Simulation summary

LDA gives AbC CaB-stacked PtSSe on PtSe2, with PtSSe ordered Se-Pt-S from the bottom (stacking written from the bottom layer up, anion sites capitalized, lattice mismatch fully accommodated by strain) (remark: not checked against measurements) an energy relative to AbC AbC stacking of 142.51 meV per unit cell, an interlayer spacing between the facing atomic planes of 3.653 Å and an electrostatic potential step (vacuum above minus below) of -666.5 mV.